First-principles data

Compound & Space group & Case & Theory & Remark & Result \\
\hline
Mo & Im-3m, no. 229 & cleavage along a (100) plane doped with Ru at Mo sites, Ru coverage 2.52 atoms nm⁻² or 1 per 4 primitive 1×1 cells, no net cell charge, cleavage through a 1.58 Å interlayer gap & r²SCAN & r2SCAN probably overstates the clean faces' magnetism & traction at a rigid opening displacement of 0.25 Å 28.0 GPa; traction at a rigid opening displacement of 0.45 Å 37.4 GPa; traction at a rigid opening displacement of 0.65 Å 40.4 GPa; traction at a rigid opening displacement of 0.9 Å 38.3 GPa; traction at a rigid opening displacement of 1.4 Å 27.5 GPa; traction at a rigid opening displacement of 2.2 Å 12.2 GPa \\
MoSi$_{2}$ & I4/mmm, no. 139 & cleavage along a (001) plane doped with Sn at Si sites, C11b structure with 2.44 Sn atoms per nm² (equivalently 1 per 4 2D primitive cells), neutral cell, separation between planes 1.33 Å apart, both cleavage faces terminated by Si & r²SCAN & - & traction at a rigid opening displacement of 2.2 Å 4.70 GPa \\